{"compound": "aqueous cleavage of the Si-O bond of Si(OH)2-O in the ring Si(OH)2O(Si(OH)2O)3 (a cluster model of SiO2) by OH⁻", "system": "associative attack at 1 molar etchant, with 3 more water molecules included explicitly", "method": "PBE0-D3(BJ)/SMD//B3LYP-D4", "remark": "this method missed its lab check", "ΔG of the reactant complex vs. separated reactants (25 °C) [kJ/mol]": -55.8, "first transition-state free energy with respect to infinitely separated reactants (silicon–oxygen bond formation and hydrogen transfer, 25 °C) [kJ/mol]": -6.8, "Gibbs free energy change for forming the intermediate adduct from the separated reactants at 25 °C [kJ/mol]": -11.7, "free energy of the second transition state (Si–O bond breaking) relative to the isolated reactants at 25 °C [kJ/mol]": 4.3, "ΔGPC relative to isolated reactants (T = 25 °C) [kJ/mol]": -42.1}
{"compound": "ethylenediamine-mediated hydrolysis of the Si–O linkage in the SiO2 model compound Si(OH)2F-OSi(OH)3 under aqueous conditions", "system": "associative attack at 1 molar etchant, with 3 more water molecules included explicitly", "method": "LC-ωPBE-D3(BJ)/SMD//B3LYP-D4", "remark": "this method missed its lab check", "ΔG of the reactant complex vs. separated reactants (25 °C) [kJ/mol]": -24.8, "first transition-state free energy with respect to infinitely separated reactants (silicon–oxygen bond formation and hydrogen transfer, 25 °C) [kJ/mol]": 14.3, "Gibbs free energy change for forming the intermediate adduct from the separated reactants at 25 °C [kJ/mol]": -19.1, "relative Gibbs energy of TS2 (Si-O cleavage and H transfer, 25 °C, separated reactants = 0) [kJ/mol]": 21.1, "ΔGPC relative to isolated reactants (T = 25 °C) [kJ/mol]": -8.2}